Calculated properties

| Crystal | System | Functional | Remark | Fermi level, counted upwards from the conduction band minimum, at which the ion takes two electrons and parts into a neutral O vacancy and a distant ion (charge +1) [eV] |
|---|---|---|---|---|
| Cl on O's site in amorphous In-Ga-Zn oxide (In:Ga:Zn = 2:1:1) | at an O site originally bonded to In at 2.02 Å, In at 2.06 Å, In at 2.12 Å | HISS | a learned potential made the glass; not checked against measurements; one site in one model | 0.09 |
| substitutional F at the O site in a-InGaZnO with In:Ga:Zn = 3:2:1 | at an O site originally bonded to Ga at 2.00 Å, In at 2.15 Å, In at 2.17 Å, In at 2.23 Å | HISS | a learned potential made the glass; not checked against measurements; one site in one model | 0.78 |
| substitutional Cl at the O site in a-InGaZnO with In:Ga:Zn = 10:1:1 | at an O site originally bonded to Ga at 1.86 Å, Ga at 1.87 Å, Zn at 1.97 Å | HSE06 (relaxed in HSE06) | a learned potential made the glass; not checked against measurements; one site in one model | 1.50 |
| substitutional Cl on the O site in amorphous In-Zn-O (In:Zn = 1:3) | mean over sites | DD-PBE0 | a learned potential made the glass; not checked against measurements; some of the neutral vacancies are shallow in r2SCAN, and may ionise in a larger cell | 0.50 |
| substitutional F at the O site in a-InGaZnO with In:Ga:Zn = 2:1:3 | at an O site originally bonded to Zn at 1.85 Å, Zn at 2.10 Å, In at 2.15 Å | HSE06 (relaxed in HSE06) | a learned potential made the glass; not checked against measurements; one site in one model | 0.73 |
| substitutional F at the O site in a-InGaZnO with In:Ga:Zn = 1:1:2 | at an O site originally bonded to Ga at 1.83 Å, Zn at 1.95 Å, Zn at 1.97 Å, Zn at 2.05 Å | HSE06 | a learned potential made the glass; not checked against measurements; one site in one model | 0.32 |
| O-site Cl dopant in low-density a-InGaZnO4 (5.24 g/cc) | at an O site originally bonded to Zn at 1.99 Å, Zn at 2.00 Å, In at 2.05 Å, In at 2.16 Å | HSE06 (relaxed in HSE06) | a learned potential made the glass; not checked against measurements; one site in one model; includes a lasting rearrangement of the glass | 0.21 |
| substitutional F on the O site in amorphous Ga-Zn-O (Ga:Zn = 1:2) | at an O site originally bonded to Zn at 1.96 Å, Zn at 1.97 Å, Zn at 1.99 Å, Zn at 2.00 Å | DD-PBE0 | a learned potential made the glass; not checked against measurements; one site in one model | -0.22 |